According to HSE06, L12 CrPd3 (Pm-3m, No. 221) has a largest local spin magnetic moment μ_spin of 3.793 μB.
At the MS1 level, MgVO3(0 1 0) (Cmcm, No. 63) (20.3 Å thick) shows a largest local spin magnetic moment μ_spin of 1.026 μB.
At the HISS level, Eu2O2S (P-3m1) shows a largest local spin magnetic moment μ_spin of 5.946 μB.
At the TM level, Rb3MoSe4 (I-43m, No. 217) shows a largest local spin magnetic moment μ_spin of 0.766 μB.
At the r²SCAN level, Fe6Ga2Al(1 0 0) (C2/m, No. 12) (7.9 Å thick) shows a largest local spin magnetic moment μ_spin of 3.153 μB.
At the r²SCAN+rVV10 level, KMnVF6(11-20) (P312, No. 149) (5.5 Å thick) shows a largest local spin magnetic moment μ_spin of 4.164 μB.
At the mBEEF level, NaErCl4 (P2/c, No. 13) shows a largest local spin magnetic moment μ_spin of 2.793 μB.
According to HSE06, the (110) surface of FePd2Au (P4/mmm) (7.8 Å film) (remark: doubtful: the run may have ended in a false, metastable or unconverged electronic or spin state) has a largest local spin magnetic moment μ_spin of 3.755 μB.
According to HISS, the (110) surface of NbMnIrAl (F-43m) (6.4 Å film) has a largest local spin magnetic moment μ_spin of 4.296 μB.
According to HSEsol, EuFCl(1 0 0) (P4/nmm, No. 129) (6.0 Å thick) has a largest local spin magnetic moment μ_spin of 6.744 μB.
At the PBEsol level, A-type gadolinium sesquioxide(11-20) (5.6 Å thick) shows a largest local spin magnetic moment μ_spin of 6.849 μB.
At the BEEF-vdW level, V substituting for Ta (site 4 of 4) in Ta4MoS10 (R3m) (8.33% V) shows a largest local spin magnetic moment μ_spin of 1.277 μB.
At the DD-PBE0 level, a neutral Cs vacancy defect (Vac_Cs) in Cs2TeCl4Br2 (I4/mmm, No. 139) (36 atoms per supercell) shows a largest local spin magnetic moment μ_spin of 0.057 μB.
According to WC, V4HfTiO10 (Amm2, No. 38) has a largest local spin magnetic moment μ_spin of 1.818 μB.
At the r²SCAN level, GdTl9Te6 (I4/m, No. 87) shows a largest local spin magnetic moment μ_spin of 7.062 μB.
At the r²SCAN+D4 level, a neutral Rb vacancy defect (Vac_Rb) in rubidium copper trichloride (I4/mmm, No. 139) (40 atoms per supercell) (remark: doubtful) shows a largest local spin magnetic moment μ_spin of 0.280 μB.